First-principles data

reaction MoCp2Cl2* → MoCp2Cl* + Cl* on Mo(110) precovered with 6.8 Cl per nm², simulation cell of 1.75 nm² in the surface plane by optB88-vdW//rev-vdW-DF2 (remark: the same calculation in rev-vdW-DF2 missed its lab check on clean surfaces' barriers; an adsorbed state may be short-lived; no saddle, as the path falls straight to the products) → energy of the proposed path's top above the adsorbed reactant 0.22 eV
the reaction Si3H8* → SiH3SiHSiH3* + H* on Ni/Si-terminated NiSi(111) precovered with 6.9 Cl per nm², 1.16 nm² cell by RPBE//rev-vdW-DF2 (remark: an adsorbed state may be short-lived; no saddle was found on the path; the reactant is unbound in this method, so this means little) → energy of the proposed path's top above the adsorbed reactant 1.30 eV
elementary step SiHBr2* → SiBr2* + H* on Si-terminated MoSi2(10-11) (hexagonal phase) by r2SCAN+rVV10//rev-vdW-DF2 (remark: the same calculation in rev-vdW-DF2 missed its lab check; the surface itself rearranges; a bond is so stretched that an adsorbate may be little more than its pieces; no saddle, as the path falls straight to the products) → energy of the proposed path's top above the adsorbed reactant 0.18 eV
elementary step O3* → O2* + O* on Rh(211) precovered with 1.7 cyclopentadienyl groups per nm², simulation cell of 1.78 nm² in the surface plane by rev-vdW-DF2 (remark: this method missed its lab check on clean surfaces' barriers; an adsorbed state may be short-lived; it may split as it lands; the search may have missed a lower arrangement of the layer; no saddle was found on the path) → energy of the proposed path's top above the adsorbed reactant 0.00 eV
the reaction AlHCl2* → AlCl2* + H* on Co(0001) by optB88-vdW//rev-vdW-DF2 (remark: the same calculation in rev-vdW-DF2 missed its lab check; a bond is so stretched that an adsorbate may be little more than its pieces; no saddle, as the path falls straight to the products; the top lies below the separated reactants or products) → energy of the proposed path's top above the adsorbed reactant -0.05 eV
Co(CO)3(NO)* ⟶ Co(CO)2(NO)* + CO* on Co/Si-terminated CoSi(100) with an I areal density of 4.3 atoms per nm², simulation cell of 1.17 nm² in the surface plane by optB88-vdW//rev-vdW-DF2 (remark: the same calculation in rev-vdW-DF2 missed its lab check on clean surfaces' barriers; the surface itself rearranges; an adsorbed state may be short-lived; the barrier may be far too high, as the top wasn't joined to the reactant; no saddle, as the path falls straight to the products) → energy of the proposed path's top above the adsorbed reactant 0.72 eV
reaction Al(C2H5)(EtCp)* → Al(C2H5)* + (EtCp)* on Al-terminated NiAl(100) by r2SCAN+rVV10//rev-vdW-DF2 (remark: the same calculation in rev-vdW-DF2 missed its lab check; an adsorbate's ring lies on the surface, and has nearly left its metal; no saddle, as the path falls straight to the products; the top lies below the separated reactants or products) → energy of the proposed path's top above the adsorbed reactant -0.07 eV
reaction Zr(N(CH3)2)2* → Zr(N(CH3)2)* + N(CH3)2* on Al-terminated D023-ZrAl3(110) by RPBE//rev-vdW-DF2 (remark: a much lower path may exist; no saddle was found on the path) → energy of the proposed path's top above the adsorbed reactant 1.06 eV
the reaction Ir(EtCp)(chd)* → Ir(EtCp)* + chd* on Ir(211), chd: 1,3-cyclohexadiene by r2SCAN+rVV10//rev-vdW-DF2 (remark: the same calculation in rev-vdW-DF2 missed its lab check; an adsorbate's ring lies on the surface, and has nearly left its metal; no saddle was found on the path) → energy of the proposed path's top above the adsorbed reactant 0.81 eV
reaction Ti(N(CH3)2)3(Cp)* → Ti(CH3NCH2)(N(CH3)2)2(Cp)* + H* on Si-terminated C54-TiSi2(111) precovered with 13.2 H per nm², simulation cell of 1.82 nm² in the surface plane by RPBE//rev-vdW-DF2 (remark: the surface itself rearranges; the layer rearranges into a lower form than its reference; the layer has a lower arrangement that the search missed; counts from the reactant's rearranged layer; the top may be too high, as its layer is in a higher form than the reactant's; the search may have missed a lower arrangement of the layer; may include a further rebuilding of the surface; no saddle, and the path may rise further; the reactant is unbound in this method, so this means little) → energy of the proposed path's top above the adsorbed reactant 1.47 eV
the reaction SiH3CH3* → SiH2CH3* + H* on Si-terminated TaSi2(10-12) precovered with 6.5 I per nm², 1.53 nm² cell by optB88-vdW//rev-vdW-DF2 (remark: the same calculation in rev-vdW-DF2 missed its lab check on clean surfaces' barriers; the surface itself rearranges; an adsorbed state may be short-lived; the barrier may be far too high, as the path may not begin at the reactant's lowest pose; the layer rearranges into a higher form than its reference, and a lower one may exist; the search may have missed a lower arrangement of the layer; the barrier may be far too high, as the top wasn't joined to the reactant; getting through the layer probably has a higher barrier; no saddle, as the path falls straight to the products) → energy of the proposed path's top above the adsorbed reactant 1.51 eV
surface reaction AlH(ads) → Al(ads) + H(ads) on Pt(111) by rev-vdW-DF2 (remark: this method missed its lab check; no saddle, as the path falls straight to the products) → energy of the proposed path's top above the adsorbed reactant 0.21 eV
reaction Cu(P(CH3)3)(acac)* → Cu(P(CH3)3)* + acac* on Al/Cu-terminated θ-CuAl2(101), acac: acetylacetonate by rev-vdW-DF2 (remark: this method missed its lab check; no saddle, as the path falls straight to the products) → energy of the proposed path's top above the adsorbed reactant 0.02 eV, energy of the proposed path's top relative to the gas-phase reactant -2.66 eV
detachment of the acac ligand from Al(C2H5)2(acac)* on Ni2Al3(10-11) (Al-terminated), acac: acetylacetonate by r2SCAN+rVV10//rev-vdW-DF2 (remark: the same calculation in rev-vdW-DF2 missed its lab check; no saddle was found on the path) → energy of the proposed path's top above the adsorbed reactant 1.19 eV, energy of the proposed path's top relative to the gas-phase reactant -1.79 eV
the reaction Si3H8* → SiH3SiH2SiH2* + H* on Si-terminated NbSi2(10-12) precovered with 9.1 Cl per nm², 1.53 nm² cell by rev-vdW-DF2 (remark: this method missed its lab check on clean surfaces' barriers; the surface itself rearranges; an adsorbed state may be short-lived; it may split as it lands; the layer has a lower arrangement that the search missed; the layer rearranges into a higher form than its reference, and a lower one may exist; the search may have missed a lower arrangement of the layer; may include a further rebuilding of the surface; the barrier may be far too high, as the top wasn't joined to the reactant; getting through the layer probably has a higher barrier; no saddle, as the path falls straight to the products; further bonds break past the saddle) → energy of the proposed path's top above the adsorbed reactant 0.67 eV
IrCl(CO)3* ⟶ Ir(CO)3* + Cl* on a 7.6 nm⁻² Si-precovered, Si-terminated IrSi(011) surface (b < a < c), simulation cell of 1.57 nm² in the surface plane by RPBE//rev-vdW-DF2 (remark: an adsorbed state may be short-lived; it may split as it lands; no saddle, as the path falls straight to the products; the top lies below the separated reactants or products) → energy of the proposed path's top above the adsorbed reactant -0.29 eV